Simulation summary

r²SCAN predicts that TlCuBiCl6 (C2) has a net magnetic moment μ of 0.11 Bohr magnetons per atom.
PBEsol gives a (010)-oriented film of NbW (~11 Å thick ({100} of the parent cubic lattice)) an E_vac − EF of 4.02 eV.
rMS-RPBEl gives Hf2TaMoSi2 (Pmc2_1) a DOS near EF (about ±0.4 eV) of 0.292 states/eV per atom.
LDA gives a neutral Sc interstitial in Sc3Cu6Ga5 (C2/m) (28-atom cell) a DOS near EF (about ±0.4 eV) of 0.462 states/eV per atom.
PBEsol gives NbMo11Al4 (Amm2) a DOS near EF (about ±0.4 eV) of 0.415 states/eV per atom.
r2SCAN+SOC predicts that RhPdBi4(101) surface (P4/mmm) (3.9-Å-thick slab) (remark: doubtful: it includes the strain energy of another functional's geometry) has a surface energy γ of 0.38 J m⁻².
r2SCAN+D3(BJ) gives SrCuGe (I41md) a V/N of 22.4 Å3/atom.
In experiments on LaAlO3 (Pm-3m), a = 3.792 Å (cubic, cubic cell). In experiments on LaAlO3 (rhombohedral perovskite, R-3c), the density is 6.51 g/cm³. r²SCAN predicts that cubic LaAlO3 (Pm-3m) has a lattice parameter a of 3.784 Å, a ρ of 6.556 g cm⁻³, an average nearest-neighbor distance of 2.049 Å and an average distance between La and its 12 nearest neighbours of 2.676 Å.
rev-vdW-DF2 predicts that HfZrSbAs(11-20) surface (P-3m1) (5.8-Å-thick slab) (remark: doubtful: it includes the strain energy of another functional's geometry) has a surface energy γ of 1.60 J m⁻².
PET-OMat-S (machine-learned potential) predicts that Sb substituting for S (site 1 of 2) in a sheet of TiS2I2 (1 in 12) has a substitution energy E_sub of 1.33 eV.
AM05 predicts that TiNb2Ru3(11-20) surface (P-3m1) (8.8-Å-thick slab) (remark: doubtful: it includes the strain energy of another functional's geometry) has a surface energy γ of 2.37 J m⁻².
HSE06 gives a neutral Sn vacancy in MgGa2SnO6 (P-3m1) (40-atom supercell, elemental reference states) (remark: doubtful: it includes the strain energy of another functional's geometry) a ΔEf of 11.23 eV.